Sc2Cu2Sn (Cmmm), (110) surface, 15.8 Å film
functional: HISS
N(E) within ~0.2 eV of EF: 0.527 states/eV per atom

RhInBi (F-43m)
functional: r²SCAN+SOC
N(E) within ~0.2 eV of EF: 0.397 states/eV per atom
mean carrier speed at the Fermi energy: 7.028 10⁵ m/s

Hf2TiNi (P4/mmm), (110) surface, 11.0 Å film
functional: DFT (LDA)
N(E) within ~0.2 eV of EF: 1.162 states/eV per atom

C40 TaGe2 (P6422, no. 181)
functional: DFT (r2SCAN)
N(E) within ~0.2 eV of EF: 0.343 states/eV per atom

Fe2 Si4 Zr3 (010) (C2/m, no. 12), 3.9 Å film
functional: DFT (r2SCAN)
N(E) within ~0.2 eV of EF: 0.603 states/eV per atom

Mo2 Ta1 W1 (Imm2, no. 44)
functional: DFT (r2SCAN)
N(E) within ~0.2 eV of EF: 0.406 states/eV per atom
mean carrier speed at the Fermi energy: 7.649 10⁵ m/s

Nb4VRu (P4/mmm)
functional: r²SCAN+SOC
N(E) within ~0.2 eV of EF: 0.881 states/eV per atom

Bi2 Co1 Ti4 (101) (I4/mcm, no. 140), 4.4 Å film
functional: DFT (r2SCAN)
N(E) within ~0.2 eV of EF: 0.992 states/eV per atom

Rh5 Ti1 (100) (Cmmm, no. 65), 5.7 Å film
functional: r²SCAN+D3(BJ)
N(E) within ~0.2 eV of EF: 1.385 states/eV per atom

Ni1 Pd2 Sc4 Zn1 (R-3m, no. 166)
functional: optPBE-vdW
N(E) within ~0.2 eV of EF: 0.785 states/eV per atom

Ir1 Mo1 Ta1 Ti1 (110) (F-43m, no. 216), 8.9 Å film
functional: hybrid DFT (HSE06)
N(E) within ~0.2 eV of EF: 0.473 states/eV per atom

Au3 Cu1 (100) (I4/mmm, no. 139), 4.0 Å film
functional: DFT (PBEsol)
N(E) within ~0.2 eV of EF: 0.395 states/eV per atom

F1 Mn1 Ra1 Sb1 (100) (P4/nmm, no. 129), 9.0 Å film
functional: DFT (r2SCAN)
remark: not the ground state
N(E) within ~0.2 eV of EF: 0.272 states/eV per atom
spin polarization near the Fermi level: 24.69 %
largest on-site spin moment: 3.622 Bohr magnetons

IrPt2 (P-3m1), (10-10) surface, 7.2 Å film
functional: r²SCAN+SOC
remark: doubtful
N(E) within ~0.2 eV of EF: 1.242 states/eV per atom

L21 GdPd2In (110), 4.8 Å film
functional: hybrid DFT (HSE06)
remark: doubtful
N(E) within ~0.2 eV of EF: 0.342 states/eV per atom

LuPd2Si (Pnma), (100) surface, 10.7 Å film
functional: r²SCAN+D3(BJ)-ATM
N(E) within ~0.2 eV of EF: 0.483 states/eV per atom

Co3Pd (P63/mmc)
functional: PBEsol+SOC
N(E) within ~0.2 eV of EF: 0.722 states/eV per atom
largest on-site spin moment: 1.781 Bohr magnetons
max. abs. orbital moment on a single atom: 0.077 Bohr magnetons

ordered Ta0.5Nb0.5Au (010) (Cmm2, no. 35), 6.3 Å film
functional: MS-B86bl
N(E) within ~0.2 eV of EF: 0.736 states/eV per atom

Ca1 Ge2 Pt4 (001) (P42/mnm, no. 136), 3.9 Å film
functional: hybrid DFT (HSE06)
N(E) within ~0.2 eV of EF: 0.412 states/eV per atom

Hf6PtP2 (P-62m), (10-10) surface, 6.3 Å film
functional: DFT (r2SCAN)
N(E) within ~0.2 eV of EF: 0.990 states/eV per atom

Ag2 In1 Sr2 (010) (C2/c, no. 15), 9.1 Å film
functional: DFT (r2SCAN)
N(E) within ~0.2 eV of EF: 0.600 states/eV per atom

Ir1 Ti3 (010) (Immm, no. 71), 4.4 Å film
functional: DFT (PBEsol)
N(E) within ~0.2 eV of EF: 1.715 states/eV per atom

Sc3Zn4Al2 (C2/m), (001) surface, 21.8 Å film
functional: hybrid DFT (HSE06)
N(E) within ~0.2 eV of EF: 0.429 states/eV per atom

In2 Sc3 Se6 (010) (C2/m, no. 12), 11.5 Å film
functional: DFT (PBEsol)
N(E) within ~0.2 eV of EF: 0.301 states/eV per atom